According to DFT (r2SCAN), CaScRh2 in P4/mmm has a volume of 18 Å3/atom.
At the DFT (r2SCAN) level, chalcopyrite AgAlSe2 in I-42d shows an electron effective mass m* of 0.17 m_e.
At the r2SCAN+U shifted to the HSE06 gap level, KV(SO4)2 in R-3 shows a refractive index n (λ → ∞) of 1.66, an electronic part of the relative permittivity (ε_el) of 2.76, an index of refraction n for 589 nm light of 1.68, an optical birefringence (λ → ∞) of 0.004, a birefringence at 589 nm of 0.006 and an Abbe's number of 41.
At the r2SCAN+rVV10 level, Mg3(PO4)2·8H2O in C2/c shows a band gap pressure coefficient of 107 meV/GPa, a calculated band-gap deformation potential dE_g/d ln V of -5.54 eV, a calculated logarithmic volume derivative of the minimum direct bandgap of -5.54 eV and a bulk modulus of elasticity of 51.7 GPa.